First-principles data

Calculations on cubic perovskite YAlO3 with PBEsol+D3(BJ)-ATM yield a lowest optical phonon at the zone centre (negative if imaginary) of -62.40 cm⁻¹. Calculations on MnFePdNi in P4mm, No. 99 (sheared by +3.38% between the [100] and [001] axes) with DFT-LDA yield a net moment of 1.8 μB per atom. Calculations on PtCoNi2Si8 in R3m, No. 160 (P = 6 GPa) with DFT (PBEsol) yield a computed band gap of 0.0 eV. With PET-OMAD-S (machine-learned potential), we obtain for RhAg3Sn4 in P2/m, No. 10 an energy of formation of -0.1 eV per atom. Calculations on TiSiC2 in P3m1, No. 156 with r²SCAN0 yield a computed band gap of 2.8 eV. With DFT (PBE), we obtain for CaLi9Co2 in P6/mmm, No. 191 an energy of formation of 0.3 eV per atom. Calculations on SiSBr2 in C2/m, No. 12 with PET-OMat-S (machine-learned potential) (remark: doubtful: it includes the strain energy of another functional's geometry) yield an energy of formation of -0.1 eV per atom. Calculations on YbZn2Sb2 in P-3m1, No. 164 with DFT (PBEsol) yield a volume of 24 Å³ per atom. Experimentally, Ni3Mn (Pm-3m) has an ordered moment of 3.2 μB (for Mn, ordered alloy). With DFT-LDA, we obtain for L12 Ni3Mn a density of states within about 0.2 eV of the Fermi level of 1.334 states/eV per atom, a spin polarisation near the Fermi level of 22.79 % and a largest spin moment on one atom of 2.795 μB. Calculations on 39R-SiC in R3m (+1.5% biaxial strain in the (0001) plane) with DFT (PBEsol) yield a strain normal to the (0001) plane of -0.307 %. With DFT (PBE), we obtain for LaLuAl2O6 in I-42m, No. 121 (P = 6 GPa) a volume of 10 Å³ per atom. Calculations on a nanosheet of YTe2I2 with DFT (PBEsol) yield a hole mass (harmonic mean over directions) of 2.588 m_e. With MACE-MPA-0 (machine-learned potential), we obtain for YHg in Pm-3m, No. 221 a bulk modulus of 63 GPa. Calculations on PbGe2S3 in P-3m1, No. 164 with DFT (PBE) yield a volume of 22 Å³ per atom. With r2SCAN meta-GGA, we obtain for YSc2GaN4 in R3m, No. 160 (remark: without LO-TO splitting) a top optical phonon of 649 cm⁻¹. With SevenNet-l3i5 (machine-learned potential), we obtain for ordered Y3Sc0.5In0.5N4 in C2/m, No. 12 an energy of formation of -1.5 eV per atom. Calculations on SiSe2 in I-42d with MACE-MPA-0 (machine-learned potential) yield a lowest optical phonon at the zone centre (negative if imaginary) of 58.98 cm⁻¹. With PET-OMAD-S (machine-learned potential), we obtain for CsRbGeBr3I3 in C2, No. 5 an energy of formation of -1.1 eV per atom. Calculations on LiAgTa2O6 in R3, No. 146 with HSE06@PBE yield a computed band gap of 4.2 eV. Calculations on Mn2FePtZn4 in Pmmm, No. 47 with PET-OMat-S (machine-learned potential) yield a shear modulus (Hill average) of 54.01 GPa, a Young's modulus (Hill average) of 140.6 GPa, a Poisson's ratio (Hill average) of 0.301, a longitudinal speed of sound in a polycrystal of 4.510 km/s, a transverse speed of sound in a polycrystal of 2.404 km/s and an elastic Debye temperature of 333.2 K. Calculations on ordered In0.5Al0.5P0.5As0.5 in Pmm2, No. 25 with PBE0 yield a computed band gap of 2.3 eV. With SevenNet-0 (machine-learned potential), we obtain for Ta2V3Si in P63/mmc, No. 194 (biaxial ε∥ = +4.5%, (0001) plane) a volume of 15 Å³ per atom. With DFT (PBEsol), we obtain for ordered K0.5Li0.5BiO3 in R3, No. 146 a mean electron mass of 0.98 electron masses. With DFT-LDA, we obtain for MoAs in P63/mmc, No. 194 an energy of formation of -0.3 eV per atom. With DFT (PBE), we obtain for Mn3SeO6 in R3, No. 146 (remark: doubtful: it includes the strain energy of another functional's geometry) an energy of formation of -1.3 eV per atom. With DFT (PBEsol), we obtain for Mn3Ni3AsP2 in P-6, No. 174 (biaxial ε∥ = -2.4%, (0001) plane) a net moment of 0.7 μB per atom. Calculations on C15 CaPt2 (P = 1.5 GPa) with r2SCAN meta-GGA yield a volume of 19 Å³ per atom. Calculations on alpha-SnS in Pnma (-1.2% biaxial strain in the (100) plane) with rVV10 (remark: without LO-TO splitting) yield a top optical phonon of 264 cm⁻¹. Calculations on ordered SnS1.5Se0.5 in P3m1, No. 156 with HSE06@PBE yield a computed band gap of 1.2 eV. With DFT (PBE), we obtain for ordered PdNiGe0.5Si1.5 in Pm, No. 6 (under biaxial strain of -3.6% in the (010) plane, other dimensions fixed) a mean distance to the nearest neighbour of 2.334 Å, a shortest distance from Si to its first shell of neighbours of 2.303 Å and a longest distance from Si to its first shell of neighbours of 2.699 Å. With DFT-LDA, we obtain for B2 RuSi (sheared by +2.4% between the [001] and [110] axes) (remark: doubtful) a density of states within about 0.2 eV of the Fermi level of 0.123 states/eV per atom. Calculations on MgCdNiF6 in P-31c, No. 163 with PBE+U yield a lattice constant a of 5.261 Å and a lattice constant c of 9.648 Å.